DFT results

Formula & Space group & Theory & Electron band mass [m0] \\
\hline
CuAlF$_{6}$ & R$\bar{3}$, #148 & r2SCAN & 13.00 \\
Tl$_{2}$LaNpSe$_{4}$ & P2/m, #10 & r²SCAN+rVV10 & 1.00 \\
C14H20O8 & C2 & r²SCAN+rVV10 & 12.00 \\
RaPdO$_{2}$ & Cmcm, #63 & r2SCAN & 1.20 \\
TlBeSbCl$_{6}$ & P3, #143 & r²SCAN+rVV10 & 2.10 \\
Rb2SrCr2O8 & R-3m & r2SCAN & 4.70 \\
SrHfN2 & I-42d & r2SCAN & 0.43 \\
Ge3S2Cl2 & C2/m & r²SCAN+rVV10 & 0.31 \\
CuSnF$_{6}$ & C2/c, #15 & r2SCAN & 7.20 \\
CsAuTe$_{3}$ & C2/c, #15 & r²SCAN+rVV10 & 0.54 \\
C$_{20}$H$_{12}$FeN$_{8}$Pd & P$\bar{1}$, #2 & r²SCAN+rVV10 & 30.00 \\
Tb(SeO$_{3}$)F & P2$_{1}$/m, #11 & r2SCAN & 1.90 \\
Hf$_{2}$TiO$_{6}$ & P4$_{2}$/mnm, #136 & r2SCAN & 3.50 \\
K$_{4}$PbNp$_{3}$O$_{12}$ & Im$\bar{3}$m, #229 & r2SCAN & 2.90 \\
Cs2Pd3Te4 & Fmmm & r²SCAN+rVV10 & 0.70 \\
FeBeSi & Fdd2, #43 & r2SCAN & 2.70 \\
Nd$_{2}$Te$_{4}$O$_{11}$ & C2/c, #15 & r2SCAN & 2.00 \\
Rb$_{2}$NaHfOF$_{5}$ & I4mm, #107 & r2SCAN & 0.52 \\
Mn(NH$_{3}$)$_{2}$Cl$_{2}$ & C2/m, #12 & r²SCAN+U+rVV10 & 0.42 \\
AgFeS2 & I-42d & r2SCAN & 1.40 \\
Ba$_{2}$NdUO$_{6}$ & C2/m, #12 & r²SCAN+U & 2.60 \\
La6CrSn2S14 & P1 & r2SCAN & 6.20 \\
ZnMnF$_{6}$ & R$\bar{3}$, #148 & r²SCAN+U & 3.00 \\
Ac$_{2}$CuCoO$_{6}$ & C2/m, #12 & r²SCAN+U & 0.75 \\
NaLiSr$_{2}$H$_{6}$ & Fm$\bar{3}$m, #225 & r2SCAN & 0.43 \\
LiInMo2O8 & C2/c & r2SCAN & 3.90 \\
Cs$_{3}$Pb$_{2}$(CO$_{3}$)$_{3}$I & C2/m, #12 & r2SCAN & 2.40 \\
ScInIrO$_{6}$ & P$\bar{3}$1c, #163 & r2SCAN & 3.30 \\
Cs$_{2}$MnTiS$_{4}$ & Fddd, #70 & r²SCAN+rVV10 & 2.70 \\
Mg3MnN3 & P63/mmc & r2SCAN & 2.20 \\
LaAgTe$_{2}$ & Amm2, #38 & r²SCAN+rVV10 & 0.34 \\
K$_{2}$LiGaSb$_{2}$ & Ibam, #72 & r²SCAN+rVV10 & 0.89 \\